Simulation summary

TaMoZr$_{2}$Si$_{4}$ [Pmmm], at 2.5 GPa | RPBE | density of states within about 0.2 eV of the Fermi level: 0.646 states/eV per atom
rock-salt ZrC [Fm-3m] | DFT-PBEsol | density of states within about 0.2 eV of the Fermi level: 0.153 states/eV per atom | mean Fermi velocity: 5.637 10⁵ m/s